Simulation summary

Bi2SnSe2Te2, atomically thin sheet by r2SCAN (remark: doubtful) -> electron affinity 4.4 eV
BN, atomically thin sheet by HSE06@PBE -> electron affinity 1.0 eV
MoTe2, atomically thin sheet, -0.5% in-plane biaxial strain by PBE -> electron affinity 3.8 eV
MnLa2Se2Te2, sheet by vdW-DF2 -> electron affinity 5.1 eV
Mo2SSe3, sheet by r2SCAN (remark: doubtful) -> electron affinity 4.0 eV
PtZrS2Se2, atomically thin sheet, +3.2% in-plane biaxial strain by PBEsol (remark: doubtful) -> electron affinity 5.2 eV
PbSb2Te4, atomically thin sheet by PBEsol -> electron affinity 4.3 eV
ZrHfS4, atomically thin sheet by revPBE -> electron affinity 5.1 eV